ZrO<sub>2</sub>/SiO<sub>2</sub>/(001) Si heterostructure, Si atom (bonded to 1 H at 1.72 Å and 4 Si at 2.33 to 2.53 Å; bonded to the added H; 7.4 Å into the Si from the Si/SiO2 interface at the channel's upper face) at interstitial H (charge -1; 7.4 Å into the Si from the Si/SiO2 interface at the channel's lower face) in a stack by HSE06 (remark: one small model of the interface) → IAO-derived net atomic charge q(Si) in the ground state 0.07 e
nitrided SiO2 on the polar faces of 4H-SiC, Si atom (bonded to 1 H at 1.48 Å and 3 C at 1.87 to 1.90 Å; bonded to the added H; 0.7 Å into the 4H-SiC from the interface at the Si face (0001) of 4H-SiC) at an O vacancy with added 2 H (charge 0; 1.3 Å into the amorphous SiO2 from the interface at the Si face (0001) of 4H-SiC) in a stack by HSE06 (remark: one small model of the interface) → IAO-derived net atomic charge q(Si) in the ground state 0.90 e